Calculated properties

Compound; Space group; Case; lab value; Functional; Remark; Result
InSn; Cmme; (010) surface, 4.6 Å film; -; r2SCAN; -; DOS near E_F (about ±0.2 eV) 0.619 states/eV per atom
tetragonal ordered Ge0.5Si0.5O2; I41md, tetragonal; -; -; HSE06@PBE; -; "computed maximum gap around the Fermi energy 4.993 eV; computed gap between the highest occupied and lowest unoccupied levels 4.993 eV"
tetragonal ordered Ga0.5Al0.5P; P-4m2, tetragonal; v_P[0] center, 32-atom cell; -; PBE; -; "average outward breathing displacement of the defect's nearest neighbours -0.182 Å; largest host-atom relaxation distance 0.249 Å"
baddeleyite (zirconium dioxide); -; (001) face, 8.0 Å film; -; PBE0@PBE; -; IP 8.7 eV
tetragonal thallium gallium diselenide(100) surface; I4/mcm, tetragonal; 7.8 Å film; -; LDA; -; IP 5.9 eV
Rh2CoNiTi3Al; Amm2; -; -; PET-OMat-S (machine-learned potential); -; formation energy from the elements -0.6 eV per atom
trigonal C3Hf2Zr(10-10) surface; P-3m1, trigonal; 11.3 Å film; -; r2SCAN+rVV10; -; DOS near E_F (about ±0.2 eV) 0.467 states/eV per atom
monoclinic ordered Mg0.75Zn0.25O; C2/m, monoclinic; Ga_Zn center, 1 in 4; -; SevenNet-l3i5 (machine-learned potential); -; substitution energy E_sub 1.3 eV
BiTaTe4; Pmn21; (100) surface, 3.9 Å film; -; PBE; doubtful: it includes the strain energy of another functional's geometry; surface formation energy 0.1 J m-2
monoclinic I4LaSr(001) surface; C2/c, monoclinic; 6.2 Å film; -; PBEsol; -; electron affinity (EA) 2.5 eV
orthorhombic AlGaN3Sc(010) surface; Imm2, orthorhombic; 8.7 Å film; -; PBEsol; -; surface formation energy 1.1 J m-2
WSeTe; Pm; -; -; LDA; -; formation energy from the elements -0.2 eV per atom
Mg3NP; Pnma; -; -; PET-OMAD-S (machine-learned potential); -; compression modulus 92 GPa
gallium(III) phosphide; -; Sb_P center, 1 in 27; -; LDA; doubtful: it includes the strain energy of another functional's geometry; substitution energy E_sub 1.1 eV
diamond cubic tin(001) surface; -; 6.5 Å film, hydrogen-capped; -; LDA; -; electron affinity (EA) 3.9 eV
tetragonal BLaNNi; P4/nmm, tetragonal; -; a = 3.72 Å (tetragonal); PBE; -; "cell length a 3.741 Å; unit cell dimension c 7.504 Å; calculated density 7.033 g/cm3; mean NN distance 1.900 Å; minimum nearest-neighbour distance 1.448 Å"
tetragonal AlCu2InS4; I-4, tetragonal; Pb_Cu center (site 1 of 2), 1 in 8; -; PBE; -; substitution energy E_sub 1.9 eV
Li4SiO4; Cmcm; -; -; PBEsol; -; volume per atom 9 Å³/atom
hexagonal MoN2Ti; P-6, hexagonal; -; -; HSEsol; -; computed band-gap energy 0.0 eV
monoclinic MoSSe2TeW; Pm, monoclinic; -; -; PET-OMAD-S+D3(BJ) (machine-learned potential); -; volume per atom 19 Å³/atom
monoclinic HfS4V; P2/m, monoclinic; two-dimensional (2D) nanosheet, 1 layer; -; PBE+D3(BJ); -; electron work function 5.8 eV
monoclinic Mg2N4SiSn; Pc, monoclinic; -; -; PBEsol; -; compression modulus 148 GPa
orthorhombic AgIrSi2(100) surface; Pmn21, orthorhombic; 7.1 Å film; -; rev-vdW-DF2; -; electron work function 4.8 eV
Se4TaW; -; v_Ta[0] center in a sheet, 36-atom cell; -; PBE; -; electron work function 5.3 eV